{"formula": "amorphous indium gallium zinc oxide with an atomic ratio of In:Ga:Zn = 1:1:2", "case": "O atom (bonded to 2 In and 2 Zn; 2.83 Å from the defect) at an O vacancy holding one H (charge -1; as H on metal; the missing O was bonded to 1 In, 1 Ga and 2 Zn; nearest metals Zn at 1.9 Å, Zn at 1.9 Å, In at 2.5 Å, Ga at 2.9 Å and In at 3.4 Å)", "xc": "r²SCAN", "remark": "not checked against measurements; a learned potential made the glass; it may ionize in a larger cell; metals trap two of the electrons, and in HSE06 such forms are almost never as stable as charge +1; includes a lasting rearrangement of the glass; without the cell's charged background, about 0.2 eV higher per unit of positive charge; with the core hole its sign may differ", "initial-state contribution to the O 1s binding energy shift from the average over O atoms in the defect-free film [eV]": 0.02, "initial-state oxygen 1s core-electron binding energy minus that of the same atom without the defect [eV]": 0.21}
{"formula": "β-Si3N4(0001) terminated with 6.0 NH2 and 6.0 NH groups per nm²", "case": "reaction N-BCl2* + N2H4 → N-BCl(NHNH2)* + HCl (co-reactant's ligand exchange; following N-H* + BCl3 → N-BCl2* + HCl; the grafted B is bonded to one NH of the surface), lateral cell area of 1.50 nm²", "xc": "transition-state theory on HSE06-D3(BJ)//r2SCAN+rVV10", "remark": "r2SCAN+rVV10 missed its lab check on barriers; the products lie above the transition state", "log10 of the rate in s⁻¹ per unoccupied site for gas-phase reactant at 1 Torr crossing the barrier at 200 °C": 4.9, "log10 of the rate in s⁻¹ per unoccupied site for gas-phase reactant at 1 Torr crossing the barrier at 300 °C": 4.1, "log10 of the rate in s⁻¹ per unoccupied site for gas-phase reactant at 1 Torr crossing the barrier at 400 °C": 3.6, "log10 of the rate coefficient in s⁻¹ for crossing the barrier out of the adsorbed state at 100 °C": 5.2, "log10 of the rate coefficient in s⁻¹ for crossing the barrier out of the adsorbed state at 200 °C": 6.9, "log10 of the rate coefficient in s⁻¹ for crossing the barrier out of the adsorbed state at 300 °C": 8.0}
{"formula": "an isolated pair of neutral Li and Ge atoms", "case": "lowest electronic state found, relative to the separate atoms", "xc": "scalar-relativistic ωB97M-V", "remark": "not checked against measurements", "potential energy of interaction with the atoms 0.7 Å apart [eV]": 79.04, "potential energy of interaction with the atoms 0.8 Å apart [eV]": 48.69, "potential energy of interaction with the atoms 0.9 Å apart [eV]": 31.23, "potential energy of interaction with the atoms 1 Å apart [eV]": 20.78, "potential energy of interaction with the atoms 1.1 Å apart [eV]": 14.20, "potential energy of interaction with the atoms 1.2 Å apart [eV]": 9.855}
{"formula": "elemental silver", "case": "migration of the oxygen interstitial, path: the lowest for long-range travel", "xc": "RPBE", "remark": "a doubtful electronic state; the same calculation in PBEsol missed its lab check", "ΔP_min, lowest principal value of the transition-state elastic dipole tensor less the orientational average of the ground-state one (P > 0 for expansion) [eV]": -2.9, "ΔP2 (ΔP1 ≤ ΔP2 ≤ ΔP3), principal values of the saddle-point elastic dipole minus the orientation-averaged ground-state dipole, positive = expansive [eV]": 3.7, "highest principal value of the activation elastic dipole tensor (saddle point minus orientation-averaged ground state, positive for expansion) [eV]": 3.7}
{"formula": "gas-phase reaction V(O)Me3 → V(O)Me2 + Me", "xc": "CCSD(T)//PBE0-D3(BJ)", "enthalpy of bond dissociation at 298 K [kJ mol⁻¹]": 247.9}
{"formula": "InGaZnO4 with an amorphous structure", "case": "O atom (neighbours In at 2.10 Å (which has 5 O), In at 2.12 Å (5 O), In at 2.13 Å (5 O); 2.85 Å from the defect) at an O vacancy (charge +2; the missing O was bonded to 1 In, 1 Ga and 1 Zn; nearest metals Zn at 2.3 Å, In at 2.6 Å, Ga at 2.7 Å, Zn at 3.2 Å and In at 3.4 Å), spectral broadening 1 eV, measured ZnO peak used as the energy calibration standard", "xc": "r2SCAN with a full core hole", "remark": "not checked against measurements; a learned potential made the glass", "peak absorption cross section at the oxygen K edge (1st peak out of 4) [Mb]": 1.25, "O K-edge XAS intensity at the top of peak 2 of 4 (as a cross section) [Mb]": 0.53, "maximum cross-section of the 3rd of 4 peaks in the O K-edge absorption spectrum [Mb]": 0.53, "O K-edge absorption cross section at the 4th of 4 peaks [Mb]": 0.52}
{"formula": "PH3 adsorbed on α-cristobalite SiO2(101) with 2.4 OSiMe3 and 2.4 OH per nm²", "case": "coverage 0.61 per nm², intact", "xc": "CCSD(T)-corrected RPA+rSE//r2SCAN+rVV10", "remark": "not checked against measurements; one of several forms of this termination", "E_slab+ads − E_slab − E_ads,free [eV]": -0.32}
{"formula": "the reaction MoH2(cyclo[CCHCHCHCH])(Cp)* → MoH2(Cp)* + cyclo[CCHCHCHCH]* on Mo(321)", "xc": "rev-vdW-DF2", "remark": "this method missed its lab check", "activation barrier relative to the adsorbed reactant [eV]": 0.47}
{"formula": "Si vacancy with added 2 H near the interface of SiO2 on 4H-SiC(11-20)", "case": "site 2.3 Å into 4H-SiC from slab interface 1", "xc": "HISS", "remark": "one site in one model; not checked against measurements", "passivation energy gain relative to 2 free H atoms (positive = bound), for charge -2 both with and without the added atoms [eV]": 8.60, "binding energy (positive if bound) relative to 2 free H atoms (Fermi level at the CBM of 4H-SiC) [eV]": 8.54}
{"formula": "the Σ61 (650)[001] symmetric tilt grain boundary in fcc Cu", "xc": "PBEsol", "remark": "the same calculation in r2SCAN missed its lab check; a lower structure may exist; may depend on the cell's size", "grain-boundary energy, γGB [J/m^2]": 0.527}
{"formula": "amorphous WO3 with 4.1 OH per nm² (a model of tungsten's native oxide), carrying the product of O-H* + MoO2Cl2 → O-MoO2Cl* + HCl", "case": "reaction MoO2Cl* + H2 → MoHO2* + HCl, 1.46 nm² cell, gas at 10 Pa", "xc": "transition-state theory on optB88-vdW//r2SCAN+rVV10", "remark": "not checked against measurements; one patch of a glass that a learned potential made; the precursor's own reaction is doubtful", "Arrhenius-form activation energy for release of the gaseous product from the surface at 250 °C [eV]": 0.23, "base-10 logarithm of the product desorption rate constant in s⁻¹ at 250 °C": 12.2}
{"formula": "tetragonal P42/nmc ZrO2", "case": "coherent with the (001) plane of the polar phase at -1% biaxial strain, in its own most stable orientation", "xc": "r2SCAN+rVV10", "remark": "not checked against measurements", "shortest axis of the pseudocubic unit cell [Å]": 5.010, "length of the middle pseudocubic axis [Å]": 5.099, "pseudocubic long-axis length [Å]": 5.218}
{"formula": "formation of the BO⁺/F⁻ ion pair in electron collisions with free BOF molecules", "xc": "r2SCAN-D4//ωB97X-D3(BJ)", "remark": "not checked against measurements", "thermochemical threshold Eth(0 K) [eV]": 16.76}
{"formula": "elementary step cyclo[C(CH3)CH2CH2CH2CH]* → cyclo[C(CH3)CH2CH2CHCH]* + H* on the Ru(0001) surface", "xc": "harmonic transition-state theory on rev-vdW-DF2", "remark": "this method missed its lab check on barriers", "log10 of the rate constant of the forward reaction in s⁻¹ at 200 °C": 11.6, "log10 of the rate constant of the forward reaction in s⁻¹ at 300 °C": 11.9, "log10 of the rate constant of the forward reaction in s⁻¹ at 400 °C": 12.1, "log10 of the reverse reaction rate per site in s⁻¹ at unit coverages and 300 °C": 7.0, "log10 of the reactive uptake coefficient per gas-surface collision at T = 300 °C": 0.0}
{"formula": "wurtzite GaN with In on 33.3% of the cation sites", "case": "(0001) film at -1% biaxial strain, one quasi-random Ga32In16N48 cell, single domain", "xc": "PBEsol", "remark": "not checked against measurements", "piezoelectric tensor component e33 [C/m2]": 0.79, "piezoelectric tensor component e31 [C/m2]": -0.59, "piezoelectric tensor component e15 [C/m2]": -0.39, "piezoelectric stress constant e31,f of a clamped thin film [C/m2]": -0.82}
{"formula": "CoCp(CO)2 adsorbed on chlorinated monoclinic HfO2(-111), with 2.3 terminal Cl and 6.9 bridging Cl per nm²", "case": "molecular adsorption, coverage 0.76 nm⁻²", "xc": "ωB97M-V//r2SCAN+rVV10", "remark": "not checked against measurements", "E_slab+ads − E_slab − E_ads,free [eV]": -0.63}